clean (11-20) face of GaN, reaction Mg(C5H5)2(g) → MgC5H5* + C5H5* (dissociative adsorption; MgC5H5 goes to the Ga atom and C5H5 to the N atom) at two top atoms that face each other across a trough (bare Ga and bare N), 1.14 nm² supercell by ωB97M-V//r2SCAN+rVV10 (remark: not checked against measurements) -> adsorption energy before reaction (negative if bound) -1.98 eV
amorphous In-Ga-Zn-O (In:Ga:Zn = 3:1:2), O atom (bonded to 3 In and 1 Zn; 3.54 Å from the defect) at interstitial H (charge +1; as a hydroxyl; nearest metals In at 2.5 Å, Ga at 2.5 Å, In at 2.6 Å, In at 2.7 Å and Zn at 2.8 Å) by DFT-r2SCAN (remark: not checked against measurements; a learned potential made the glass; without the cell's charged background, about 0.2 eV higher per unit of positive charge; with the core hole its sign may differ) -> initial-state O 1s binding-energy shift (relative to its element's mean in the defect-free film) 0.21 eV, initial-state O 1s binding-energy shift (relative to the same atom without the defect) 0.00 eV
Hf0.5Zr0.5O2/SiO2/(001) Si heterostructure, Zr atom (bonded to 6 O at 1.94 to 2.64 Å; 4.2 Å from the defect's centre; 4.7 Å into the amorphous Hf0.5Zr0.5O2 from the SiO2/Hf0.5Zr0.5O2 interface nearest the channel's upper face) at interstitial H (charge +1; 1.4 Å into the amorphous Hf0.5Zr0.5O2 from the SiO2/Hf0.5Zr0.5O2 interface nearest the channel's lower face) in a stack by PBEsol ΔSCF on HSE06 geometries (remark: atoms' shifts narrowly missed their lab check; one small model of the interface; without the defect, a final state kept from drawing electrons into an empty level; a final state kept from drawing electrons into an empty level) -> core-level Zr 3d binding-energy shift (relative to the same atom without the defect) -0.22 eV, initial-state part of the Zr 3d shift (relative to the same atom without the defect) -0.22 eV, final-state (screening) part of the Zr 3d shift (relative to the same atom without the defect) 0.00 eV
AlN(10-10), with one OH on each top Al and one H on each top N, N atom (bonded to 2 C and Hf; one of 4 alike) of intact adsorbed Hf(NMe2)4, coverage 1.08 per nm² by PBEsol ΔSCF on r2SCAN+rVV10 geometries (remark: not checked against measurements; the surface is metastable, as it has a lower form; at best metastable, as a reacted form is lower) -> core-level N 1s binding-energy shift (relative to N bonded to 2 C and Hf in gaseous Hf(NMe2)4) -1.10 eV